Simulation summary

crystal; symmetry; method; result
AcCrRuO6; C2; r2SCAN+U shifted to the HSE06 gap; "RI at 589 nm (23° from the c axis) 2.49; real part of the refractive index for E ∥ b at 589 nm 2.78; n (λ = 589 nm, E at 24° to a) 2.91"
C₃₀H₂₈S₂; P1̄; r2SCAN + spin-orbit coupling; "spin-orbit-induced spin splitting in the valence band 0.00 meV; valence-band spin-splitting coefficient α 0.00 eV Å; conduction-electron spin splitting 0.00 meV; spin-splitting parameter α of the conduction band 0.00 eV Å"
BaCu₂GeSe₄; I222; r2SCAN+rVV10; "electron effective mass along the c axis 0.30 mₑ; effective electron mass in the a direction 0.37 mₑ; effective electron mass in the b direction 0.53 mₑ"
Y2Ir3Al9; C2/c; r2SCAN meta-GGA; "Fermi-level DOS projected onto Y 4d orbitals (per eV per Y atom) 0.58; Fermi-level DOS projected onto Ir 5d orbitals (per eV per Ir atom) 0.27; Fermi-level DOS projected onto Al 3p orbitals (per eV per Al atom) 0.20"
HfTiZn; I4mm; r2SCAN meta-GGA; compression modulus 119 GPa
Rb₂CuMnSe₄; Fddd; r2SCAN+rVV10 shifted to the HSE06 gap; "RI at 589 nm (along a) 2.80; real part of the refractive index for E ∥ b at 589 nm 2.35; refractive index for 589 nm light polarised parallel to the c-axis 1.99"
TmNi₄Cd; F4̄3m; r2SCAN meta-GGA; "Fermi-level DOS projected onto Tm 5d orbitals (per eV per Tm atom) 0.20; Fermi-level DOS projected onto Ni 3d orbitals (per eV per Ni atom) 0.81; Fermi-level DOS projected onto Cd 4d orbitals (per eV per Cd atom) 0.006"
GdYB8; Cmmm; r2SCAN meta-GGA; "number of 5d electrons per gadolinium atom in filled states 1.9; centroid of the occupied Gd 5d PDOS (E_F = 0) -4.12 eV; number of 4f electrons per gadolinium atom in filled states 7.1; centroid of the occupied Gd 4f PDOS (E_F = 0) -5.16 eV; number of 4d electrons per yttrium atom in filled states 1.8; centroid of the occupied Y 4d PDOS (E_F = 0) -3.97 eV"
Ta2CSeS; P3m1; r2SCAN+rVV10; "number of 5d electrons per tantalum atom in filled states 3.8; number of 2p electrons per carbon atom in filled states 3.4; centroid of the occupied C 2p PDOS (E_F = 0) -5.11 eV; number of 4p electrons per selenium atom in filled states 4.3; centroid of the occupied Se 4p PDOS (E_F = 0) -3.51 eV; number of 3p electrons per sulfur atom in filled states 4.4"
YRh₂Ir; R3̄m; r2SCAN meta-GGA; "average atomic basin volume of yttrium from Bader analysis 14.5 Å³; average atomic basin volume of rhodium from Bader analysis 17.6 Å³; average atomic basin volume of iridium from Bader analysis 19.4 Å³"
Sr2RhH5; I4mm; r2SCAN meta-GGA; heat of formation -0.67 eV/atom
ScCoPdGa; F4̄3m; r2SCAN meta-GGA; "interband contribution to ε_2 at 0.5 eV 16; interband contribution to ε_2 at 0.75 eV 12; interband contribution to ε_2 at 1 eV 38; interband contribution to ε_2 at 1.25 eV 38; interband contribution to ε_2 at 1.5 eV 26; interband contribution to ε_2 at 2 eV 14"
Nb6P2N; C2/m; r2SCAN meta-GGA; "G 107 GPa; E-modulus 277 GPa; Poisson's ratio (μ) 0.29; D_calc 7.77 g/cm³; inverse volume compressibility 219 GPa; A^U 0.51"
La₂Ag₂O₂TeSe; P4mm; HSE06 hybrid DFT; theoretical E_gap 2.05 eV
Ca3GeN3; R-3; r2SCAN meta-GGA; "slope of E_g versus pressure -24.2 meV/GPa; theoretical derivative of the band gap with respect to ln V 1.99 eV; theoretical direct band gap deformation potential ∂E_g,dir/∂ln V 0.96 eV; inverse volume compressibility 82.1 GPa"
TiAgIn₂; P4/mmm; r2SCAN meta-GGA; "Fermi-level DOS projected onto Ti 3d orbitals (per eV per Ti atom) 1.13; Fermi-level DOS projected onto Ag 4d orbitals (per eV per Ag atom) 0.032; Fermi-level DOS projected onto In 5s orbitals (per eV per In atom) 0.014; Fermi-level DOS projected onto In 5p orbitals (per eV per In atom) 0.19"
La₂Rh₃CuSn₄; P4̄m2; HSE06 hybrid DFT; theoretical E_gap 0.00 eV
Sc₂Zn₃Ge₃; Pmmm; r2SCAN meta-GGA; "number of 3d electrons per scandium atom in filled states 2.3; centroid of the occupied Sc 3d PDOS (E_F = 0) -2.40 eV; number of 3d electrons per zinc atom in filled states 10; centroid of the occupied Zn 3d PDOS (E_F = 0) -7.74 eV; number of 4s electrons per germanium atom in filled states 1.6; centroid of the occupied Ge 4s PDOS (E_F = 0) -8.80 eV"
Rb₄As₃; Cmcm; r2SCAN+rVV10 shifted to the HSE06 gap; "long-wavelength index of refraction 2.77; optical permittivity ε_opt 7.66; n(589 nm) 2.15; double refraction at long wavelengths 0.716; optical birefringence at 589 nm 0.799; photon energy at which the direct absorption coefficient reaches 1 μm⁻¹ 0.87 eV"
BaLaTe₂; P6₃/mmc; r2SCAN+rVV10; DOS(E_F) (with SOC) 0.54 per eV per atom
La₃Ir₇Cu₂; R3̄m; r2SCAN meta-GGA; "number of 5d electrons per lanthanum atom in filled states 2.2; centroid of the occupied La 5d PDOS (E_F = 0) -3.09 eV; number of 4f electrons per lanthanum atom in filled states 0.3; centroid of the occupied La 4f PDOS (E_F = 0) -1.99 eV; number of 5d electrons per iridium atom in filled states 8.0; centroid of the occupied Ir 5d PDOS (E_F = 0) -2.78 eV"
MnInF₄; P1̄; r2SCAN+U shifted to the HSE06 gap; "RI at 589 nm (43° from the c axis) 1.74; real part of the refractive index at 589 nm with the electric field 50° off the b axis 1.77; n (λ = 589 nm, E at 48° to a) 2.08"
La₂MoC₂; Pnma; r2SCAN meta-GGA; "reflectivity (450 nm) 40 %; reflectivity (550 nm) 41 %; reflectivity (633 nm) 46 %; reflectivity (650 nm) 47 %"
AgAu₄In; Cmmm; r2SCAN meta-GGA; "real permittivity ε′ at 633 nm -17; imaginary part of the dielectric function at 633 nm 8.2"